DFT results

Q: What does RPBE ΔSCF on r²SCAN+rVV10 geometries give for a surface Ru atom (bonded to 9 Ru, and to O and C of the adsorbate; level with the adsorbate-free surface's top heavy atom) beside reacted tricarbonyl(2,3-dimethylbutadiene)ruthenium (split into C8H10O2Ru (on Ru) and CO (on Ru)) on bare Ru(0001) (coverage 0.99 per nm²) (remark: its lab check passed, but had no case like this; other products may be lower)?
A: The binding energy of the Ru 3d5/2 photoemission line (zero at the Fermi level, calibrated using one measured line) is 279.87 eV and the Ru 3d5/2 relative binding energy (substrate line set to zero) is -0.13 eV.